crystal, space group, system, method, remark, result
B33 AlZr, -, "hafnium substituting for zirconium, 1 out of 12", r2SCAN, -, density of states within about 0.4 eV of the Fermi energy 0.702 states/eV per atom
A15 PtTi3, -, "molybdenum substituting for titanium, 1 out of 24", r²SCAN+SOC, -, ΔE_sub 0.09 eV
TaCuLi2Te4, #111, -, PBEsol, -, ⟨ε∞⟩ 5.825; directionally averaged long-wavelength refractive index 2.414
GaNbZr, #129, "neutral niobium on the zirconium site, simulation box of 24 atoms", r2SCAN, -, average outward displacement of the defect's nearest neighbors -0.039 Å; maximum change in position of a host atom 0.044 Å
NiCu2AsS4, #121, "(100)-oriented surface, slab thickness = 7.8 Å", HSE06, doubtful: it includes the strain energy of another functional's geometry, surface energy σ 0.32 J m⁻²
CdLiCsTe2, #119, -, HSE06, -, theoretical maximum gap around the Fermi energy 2.389 eV; theoretical energy separation between the highest filled and lowest empty states 2.389 eV
MgIn2Ga2, P4/mbm, "Tl substituting for In, 1 in 12", TM, doubtful: it includes the strain energy of another functional's geometry, ΔE_sub 0.21 eV
K2FrAs, #225, -, HSE06, -, theoretical maximum gap around the Fermi energy 1.103 eV; theoretical energy separation between the highest filled and lowest empty states 1.103 eV